Simulation summary

Formula, Space group, System, Functional, Remark, Result
VFe2Co, P4/mmm, "+1.5% strain along [100], no Poisson relaxation", MACE-MPA-0 (machine-learned potential), -, "energy relative to the unstrained cell 1.964 meV/atom; uniaxial stress, positive in tension 3.500 GPa"
ordered Si0.5Ge0.25Sn0.25, R3m, uniaxial [11-20] strain of -0.5%, CHGNet 0.3.0 (machine-learned potential), doubtful: it relaxed to a cell whose proportions differ from the given one's by over 8%, "energy relative to the unstrained cell 0.044 meV/atom; uniaxial stress, positive in tension -0.096 GPa"
ordered Ga0.25Al0.75N, P-4m2, "(110) biaxial strain, ε = -1.2%", PBEsol, -, "energy relative to the unstrained cell 2.732 meV/atom; mean in-plane stress, positive in tension -3.407 GPa"
WMo2, P-3m1, "(0001) biaxial strain, ε = +3.6%", EAM (force field), -, "energy relative to the unstrained cell 60.05 meV/atom; mean in-plane stress, positive in tension 16.55 GPa"
InGaAl2P4, Pm, -1.5% uniaxial strain along [010], GFN1-xTB (tight binding), -, "energy relative to the unstrained cell 1.535 meV/atom; uniaxial stress, positive in tension -1.463 GPa"
In3GaPSb3, Pmm2, "+2.25% biaxial strain in the (001) plane, other dimensions held", PBEsol+D3, -, "energy relative to the unstrained cell 10.69 meV/atom; mean in-plane stress, positive in tension 2.344 GPa"
ordered Cd0.5Hg0.5Te0.875Se0.125, P3m1, "(10-10) biaxial strain, ε = +1.6%", PBEsol, -, "energy relative to the unstrained cell 2.927 meV/atom; mean in-plane stress, positive in tension 0.949 GPa"
ordered Si0.5Sn0.5, P3m1, "ε_biax = +3% in the (0001) plane, all other strains zero", GFN1-xTB (tight binding), -, "energy relative to the unstrained cell 13.18 meV/atom; mean in-plane stress, positive in tension 2.672 GPa"
Mg5ZnO6, P31m, "(10-10) biaxial strain, ε = +1%", PET-MAD-S 1.6 (machine-learned potential), -, "energy relative to the unstrained cell 1.280 meV/atom; mean in-plane stress, positive in tension 1.761 GPa"
Bi2TiFeO6, Amm2, "(001) biaxial strain, ε = -1.5%", MACE-MPA-0 (machine-learned potential), -, "energy relative to the unstrained cell 4.087 meV/atom; mean in-plane stress, positive in tension -2.731 GPa"
TiAuCu2, P4/mmm, "(001) biaxial strain, ε = -3%", MACE-MPA-0 (machine-learned potential), -, "energy relative to the unstrained cell 7.747 meV/atom; mean in-plane stress, positive in tension -2.511 GPa"
ordered W0.75Mo0.25O3, R-3, "(11-20) biaxial strain, ε = +2%", PET-OMAD-S (machine-learned potential), -, "energy relative to the unstrained cell 1.875 meV/atom; mean in-plane stress, positive in tension 2.934 GPa"
ScAlO3, R32, +1% uniaxial strain along [0001], rigid-ion Morse (force field), -, "energy relative to the unstrained cell 0.917 meV/atom; uniaxial stress, positive in tension 2.916 GPa"
ordered CeSn0.5Si0.5O4, I-4m2, "ε_biax = +2% in the (110) plane, all other strains zero", SevenNet-0 (machine-learned potential), -, "energy relative to the unstrained cell 11.34 meV/atom; mean in-plane stress, positive in tension 6.178 GPa"
ordered AlP0.5As0.5, R3m, "(0001) biaxial strain, ε = -0.5%", r2SCAN+D3(BJ), -, "energy relative to the unstrained cell 0.656 meV/atom; mean in-plane stress, positive in tension -0.966 GPa"
Cu2O, Pn-3m, +3% uniaxial strain along [111], LDA, -, "energy relative to the unstrained cell 0.276 meV/atom; uniaxial stress, positive in tension 0.198 GPa"
FeB2 (iron diboride), Pnma, "(010) biaxial strain, ε = -1%", PET-OMat-S+D3(BJ) (machine-learned potential), -, "energy relative to the unstrained cell 2.990 meV/atom; mean in-plane stress, positive in tension -6.916 GPa"
Nb2P5, Pnma, "(001) biaxial strain, ε = +1%", SevenNet-0 (machine-learned potential), -, "energy relative to the unstrained cell 1.912 meV/atom; mean in-plane stress, positive in tension 1.883 GPa"
alpha-thallium, -, "(0001) biaxial strain, ε = +1%", r2SCAN, doubtful, energy relative to the unstrained cell 0.719 meV/atom
WSeTe, P3m1, "(0001) biaxial strain, ε = -1.2%", rev-vdW-DF2, -, "energy relative to the unstrained cell 4.019 meV/atom; mean in-plane stress, positive in tension -2.350 GPa"
MnFe2, Fmmm, "(001) biaxial strain, ε = -4.5%", MEAM (force field), -, "energy relative to the unstrained cell 56.18 meV/atom; mean in-plane stress, positive in tension -18.33 GPa"
ordered Hf0.5Zr0.5N, C2/m, "(010) biaxial strain, ε = +1.6%", MACE-MPA-0 (machine-learned potential), -, "energy relative to the unstrained cell 8.246 meV/atom; mean in-plane stress, positive in tension 6.761 GPa"
tetragonal lead titanate, -, "(001) biaxial strain, ε = -1.6%", PET-MAD-S 1.6 (machine-learned potential), -, "energy relative to the unstrained cell 2.234 meV/atom; mean in-plane stress, positive in tension -1.712 GPa"
3R-molybdenum disulfide, R3m, "(0001) biaxial strain, ε = +2.25%", LDA, -, "energy relative to the unstrained cell 14.51 meV/atom; mean in-plane stress, positive in tension 6.211 GPa"